Simulation summary

Within PET-OMat-S (machine-learned potential), monoclinic Pd<sub>7</sub>PtGe<sub>4</sub>Si<sub>4</sub> (Pm, monoclinic) is found to have a shear modulus (VRH average) of 45.42 GPa, an isotropic Young's modulus in the Voigt–Reuss–Hill (VRH) scheme of 122.5 GPa, a highest Γ-point phonon frequency of the simulation cell of 345.6 cm-1 and an energy of mixing ΔE<sub>mix</sub> (reference states: Pt<sub>2</sub>GeSi and Pd<sub>2</sub>GeSi, both in space group Pm) of -2.836 meV per atom. Within PET-OMAD-S+D3(BJ) (machine-learned potential), a nanosheet of monoclinic HfSnS<sub>2</sub>Se<sub>2</sub> (Pm, monoclinic) (layer number N = 1) is found to have an enthalpy of formation of -0.8 eV atom⁻¹. Within HSE06@PBE, a nanosheet of Sb<sub>2</sub>Te<sub>2</sub>Se is found to have an ionization energy of 5.2 eV. Within DFT (PBE), orthorhombic NaLi<sub>3</sub>C<sub>4</sub> (Pmm2, orthorhombic) is found to have a density of 1.413 g cm⁻³, an average nearest-neighbour interatomic distance of 1.783 angstrom, an a-axis length of 3.813 angstrom, a unit-cell parameter b of 4.979 angstrom, a lattice parameter c of 5.684 angstrom and a mean interatomic distance between lithium and its 7 nearest neighbouring atoms of 2.455 angstrom. Within PBE+D3(BJ), Zn substituting for In (site 1 of 4) in In4TeSe2S (P3m1) (1 in 16) is found to have an energy of substitution of 0.6 eV. Within DFT (PBEsol), the (0001) surface of β-Ge3N4 (P63/m) (7.7 Å film) is found to have a surface formation energy of 2.2 J m-2. tetragonal IrPdGe (P4/nmm, tetragonal) was studied in rVV10, where its DOS within ~0.4 eV of E<sub>F</sub> equals 0.649 states/eV per atom. A (10-10)-oriented surface of hexagonal HgZnS<sub>2</sub> (P6<sub>3</sub>mc, hexagonal) (6.8-Å-thick slab) was studied in HSE06 hybrid DFT, where its theoretical lowest direct band-gap energy E<sub>dir</sub> equals 1.936 eV. Within PBE+D3(BJ), a nanosheet of tetragonal YOI (P4/nmm, tetragonal) (layer number N = 1) is found to have an ionization energy of 6.2 eV. The (110) surface of Cr (Im-3m) (8.0 Å film) was studied in DFT (PBEsol) (remark: doubtful), where its work function equals 5.0 eV. In experiments on Cr (Im-3m), the work function is 4.6 eV (clean surface). The neutral point defect F<sub>i</sub> in layered alpha-LiAlO<sub>2</sub> (biaxially strained by -0.75% in the (0001) plane ({111} in cubic notation), cell of 28 atoms) was studied in DFT (PBE), where its total spin magnetic moment of the cell equals 1 μ_B and its largest local magnetic moment (spin contribution) equals 0.319 μ_B. Within PBE+D3(BJ), a neutral Li interstitial in TiAsCl (P3m1) (under +1% of biaxial strain in the (0001) plane, 27-atom cell) is found to have a maximum host-atom displacement Δr<sub>max</sub> of 0.097 angstrom.